Q: What does MS-PBEl give for K4Au4SnGe [C2] (remark: doubtful: it includes the strain energy of another functional's geometry)?
A: The E_f is -0.28 eV/atom.

Task: estimate the LDA result for WMn2GaB4 [Pmmm, no. 47].
Answer: E_f -0.32 eV/atom

Task: estimate the r²SCAN+SOC result for SrAg3 [R-3m, no. 166].
Answer: E_f -0.18 eV/atom

Q: What does HSE06 give for Ta5Mn4Fe [P4/mmm, no. 123]?
A: The E_f is 0.31 eV/atom.

Task: estimate the PBEsol result for ordered Mg0.5Cd0.5O [P4/nmm, no. 129].
Answer: E_f -1.84 eV/atom

Task: estimate the optB86b-vdW result for Sc2AlSi2 [Immm, no. 71].
Answer: E_f -0.72 eV/atom

Task: estimate the HSE06 result for NbCu3 [Pm-3m, no. 221] (remark: doubtful: it includes the strain energy of another functional's geometry).
Answer: E_f 0.39 eV/atom

Task: estimate the PBEsol result for Ni5Cu [P-6m2, no. 187].
Answer: E_f 0.03 eV/atom

Task: estimate the rMS-RPBEl result for ordered In0.625Ga0.375As0.625Sb0.375 [R3m, no. 160] (remark: doubtful: it includes the strain energy of another functional's geometry).
Answer: E_f -0.15 eV/atom

Task: estimate the r²SCAN+rVV10 result for WMoSeTe3 [P3m1].
Answer: E_f -0.30 eV/atom

Q: What does LDA give for FePtPdNi [I-4m2, no. 119] (remark: doubtful: it includes the strain energy of another functional's geometry)?
A: The E_f is -0.09 eV/atom.

Q: What does r²SCAN+D3(BJ) give for C28H10F8Te4 [P21/c, no. 14]?
A: The E_f is -0.19 eV/atom.

Task: estimate the mBEEF result for GeSi8C3 [P3m1].
Answer: E_f 0.34 eV/atom

Task: estimate the HSE06 result for Hf2Se3 [C2/m].
Answer: E_f -1.40 eV/atom

Task: estimate the AM05 result for CdPb4S3Se2 [I4/mmm, no. 139] (remark: doubtful: it includes the strain energy of another functional's geometry).
Answer: E_f -0.47 eV/atom

Task: estimate the r2SCAN result for Pd2Se [P63/mmc, no. 194].
Answer: E_f -0.20 eV/atom

Q: What does r2SCAN give for MgPd5Zn2 [I4/mmm]?
A: The E_f is -0.58 eV/atom.

Task: estimate the LDA result for TaW6Ru [P4/mmm, no. 123] (remark: doubtful: it includes the strain energy of another functional's geometry).
Answer: E_f 0.06 eV/atom

Q: What does N12 give for V2Ti2O7 [Fd-3m]?
A: The E_f is -2.35 eV/atom.

Task: estimate the LAK result for SrRh2Ga2 [Fddd, no. 70] (remark: doubtful: it includes the strain energy of another functional's geometry).
Answer: E_f -0.76 eV/atom

Task: estimate the MACE-MPA-0 (machine-learned potential) result for alpha-PbO2-type SnO2 [Pbcn].
Answer: E_f -1.81 eV/atom
As measured, SnO2 (rutile, P42/mnm) has a formation enthalpy of -138.8 kcal/mol.

Task: estimate the LAK result for In2MoO6 [I-42m, no. 121].
Answer: E_f -2.07 eV/atom

Q: What does PBEsol give for HfPtGe [P-62m]?
A: The E_f is -0.92 eV/atom.

Q: What does vdW-DF3-opt2 give for La2Pd4Pt2Ga [C2/m, no. 12] (remark: doubtful: it includes the strain energy of another functional's geometry)?
A: The E_f is -0.86 eV/atom.